formula  case  method  remark  quadrupole coupling C_Q of ¹⁷O [MHz]
non-crystalline In–Ga–Zn oxide with [In]:[Ga]:[Zn] = 2:3:1  O atom (bonded to 1 In and 2 Ga at 1.88 to 2.17 Å), defect-free, quenched sample 2  r2SCAN with semicore states  such values missed their lab check; a learned potential made the glass  4.85
non-crystalline In–Ga–Zn oxide with [In]:[Ga]:[Zn] = 2:2:1  O atom (bonded to 4 In; 3.25 Å from the defect) at interstitial H (charge -1; as a hydroxyl; nearest metals Ga at 2.3 Å, In at 2.7 Å, Ga at 2.9 Å, In at 2.9 Å and Ga at 2.9 Å)  LAK on r2SCAN geometries  such values missed their lab check; a learned potential made the glass; metals trap two of the electrons, and in HSE06 such forms are almost never as stable as charge +1  3.26